First-principles data

NbTa₂K₃O₉ (P4/mmm, no. 123), [100], [001] shear strain component = +4.5%; r2SCAN; effective mass of electrons: 0.44 m₀
Zn₂Mg₂SeTe₃ (Pm, no. 6), biaxial ε∥ = +1%, (001) plane; PBEsol; effective mass of electrons: 0.10 m₀
Cd3ZnTe4 (Cm), +3% biaxial strain in the (001) plane; r2SCAN; effective mass of electrons: 0.09 m₀
TaScLa₂O₇ (Cmmm, no. 65), keeping the La₂LuTaO₇ lattice; SCAN; effective mass of electrons: 1.85 m₀
InSc₄YN₆ (Cm, no. 8); LAK; effective mass of electrons: 0.33 m₀
KLiS2 (P3m1); PBE+D3; effective mass of electrons: 0.61 m₀
SnZrSr₂O₆ (I4/m, no. 87), biaxial ε∥ = +1.5%, (001) plane; PBEsol; effective mass of electrons: 0.50 m₀
alpha-B (R-3m), -2.4% biaxial strain in the (10-10) plane; r2SCAN (remark: doubtful); effective mass of electrons: 0.70 m₀ [lab value: unstrained B (β-rhombohedral, R-3m): electron mass 4.5 m_e]
TiO₂ (titanium(IV) oxide) (P4₂/nmc, no. 137), at 8 GPa; PBE; effective mass of electrons: 0.69 m₀ [lab value: TiO2 (anatase, I41/amd) at ambient pressure: electron mass 1 m_e (smallest effective mass, slightly oxygen-deficient)]
CdLiP (F-43m, no. 216), keeping the LiZnP lattice; PBE; effective mass of electrons: 0.34 m₀
Ge₈SSe₃Te₄ (Pm, no. 6), uniaxially strained by +2.4% along [010], zero transverse strain; rev-vdW-DF2; effective mass of electrons: 0.30 m₀
In₂Sc₂YN₅ (R3m, no. 160), (0001)-plane biaxial strain: +3%, cell clamped out of plane; PBE; effective mass of electrons: 0.61 m₀
CuGaCl4 (P2/m); r²SCAN+D3(BJ) (remark: doubtful); effective mass of electrons: 0.68 m₀
defect chalcopyrite CdAl2Te4 (I-4), +1.5% biaxial strain in the (001) plane; LDA; effective mass of electrons: 0.20 m₀
TlScS₂ (P6₃/mmc, no. 194), biaxial ε∥ = +1.2%, (10-10) plane; TPSS (remark: doubtful); effective mass of electrons: 1.67 m₀
WMo3S8 (P-6m2), +1% biaxial strain in the (0001) plane, other dimensions held; PBE+D3(BJ); effective mass of electrons: 0.64 m₀